DFT results

chlorine-passivated Si(100)-2×1 surface with one chlorine atom on each dimer atom, etch step Cl2(g) → Cl (held as an anion, near the surface but with no covalent bond to it) + Cl (on the site's neighbour Si and the site's own Si), with the surface's Si-Si (the named bond) parted (the first reaction of Cl2 near the Si-Si back bond of (*Ge)(*Si)SiCl2; once the site has reacted with 1 Cl2; Ge in place of one of the site's Si neighbours), cell area 1.18 nm²
functional: r2SCAN+rVV10
remark: includes the strain of a crowded layer
change in outward dipole moment per cell from the initial surface to the transition state: 0.01 e Å
q$_{Hirshfeld}$(reacting Si, TS): 0.19 e
change in outward dipole moment per cell from the initial surface to the adsorbed products: -0.59 e Å

Ge(111) with a single hydrogen atom chemisorbed on each first-layer germanium atom, etch step (*Ge)GeH3 + *Ge-H → *Ge + *Ge + GeH4(g) (GeH4 leaving, with a neighbour's H; once the site has reacted with 2 H2), cell area 1.25 nm²
functional: r2SCAN+rVV10
change in outward dipole moment per cell from the initial surface to the transition state: 0.10 e Å
q$_{Hirshfeld}$(reacting H, TS): -0.07 e

bare (110)-oriented GaAs substrate, etch step CH2F2(g) → CH2F (on 1 As) + F (on 1 Ga) (CH2F2 breaking its C-F bond), cell area 1.35 nm²
functional: r2SCAN+rVV10
change in outward dipole moment per cell from the initial surface to the transition state: -0.04 e Å
change in outward dipole moment per cell from the initial surface to the adsorbed products: -0.25 e Å

a-SiO$_{2}$ (1.4 free OH nm⁻²), etch step (*O)3Si(OH) + HF(g) + NH3(g) → (*O)3SiF + H2O(g) + NH3(g) (HF replacing OH, with NH3 as the proton's relay), Si site with initial Si-O bond lengths of 1.62, 1.63, 1.65 and 1.66 Å, cleavage of the 1.62 Å bond, 1.45 nm² surface cell
functional: r2SCAN+rVV10
remark: one patch of a glass that a learned potential made; one site of one small amorphous model; the surface is metastable, as it has a lower form
outward dipole difference per cell, μ$_{final}$ − μ$_{initial}$, between the surfaces after and before the step, with any gaseous product desorbed: -0.08 e Å

H-terminated Si$_{0.5}$Ge$_{0.5}$(100)-(2×1) with one H per dimer atom, etch step (*GeH)(*Si)2SiH + H2O2(g) → (*GeH)(*Si)SiH(OH) + *Si(OH) (H2O2 breaking the Si-Si back bond), reacting Si initially bonded to H (1.49 Å), Si (2.35 Å), Si (2.36 Å) and Ge (2.46 Å), breaking the 2.36 Å bond, cell area 1.22 nm²
functional: r2SCAN+rVV10
remark: one random arrangement of the alloy
outward dipole difference per cell, μ$_{final}$ − μ$_{initial}$, between the surfaces after and before the step, with any gaseous product desorbed: 0.19 e Å